Computed values

| Crystal | Symmetry | Case | Method | Result |
|---|---|---|---|---|
| Li2SnGeSe3S | Cm | -0.8% biaxial strain in the (100) plane | hybrid DFT (HSE06) | calculated E_gap 2.23 eV |
| Pb5S2Se3 | I4/mmm | -1.5% biaxial strain in the (001) plane | DFT (PBEsol) | mean atomic volume 26.6 Å³ per atom |